Simulation summary

Task: estimate the vdW-DF-cx result for the (001) surface of AuAg (Pmma) (15.0 Å film).
Answer: calculated Eg 0.0 eV

Q: What does GGA-PBEsol give for AuKTe2 (P4/mbm) (remark: without LO-TO splitting)?
A: The ω_max(Γ) is 182 cm⁻¹.

Q: What does MACE-MPA-0 (machine-learned potential) give for SnGe2Si3C2 (Cm) (remark: doubtful: it relaxed to a cell whose proportions differ from the given one's by over 8%)?
A: The K0 is 97 GPa.

Task: estimate the GGA-PBEsol result for substitutional Ge on the Si site (10-fold site) in pentatitanium trisilicide (Ti5Si3) (I4/mcm) (1 of 12 replaced).
Answer: density of states within about 0.4 eV of the Fermi energy 1.018 states/eV per atom

Q: What does HISS give for HfTa3Sb4 (R3)?
A: The density of states within about 0.4 eV of the Fermi energy is 0.436 states/eV per atom and the mixing energy relative to HfSb and TaSb in the P213 structure is -1.262 meV per atom.

Task: estimate the GGA-PBEsol result for the (001) surface of VBa2O4 (I4/mmm) (film thickness 6.6 Å).
Answer: density of states within about 0.2 eV of the Fermi energy 0.472 states/eV per atom, spin polarization near EF 81.62 % and largest local magnetic moment (spin contribution) 0.523 Bohr magnetons

Task: estimate the GGA-PBEsol result for CuRhCa3 (Pmmn).
Answer: volume 24 Å3/atom

Q: What does r²SCAN give for the (100) surface of sodium copper trifluoride (NaCuF3) (Pnma) (film thickness 11.1 Å) (remark: doubtful: two programs disagree under PBEsol)?
A: The largest local magnetic moment (spin contribution) is 0.783 Bohr magnetons.